First-principles data

[GGA-PBE] CoTe2, two-dimensional structure: density of states within about 0.2 eV of the Fermi level = 0.653 states/eV per atom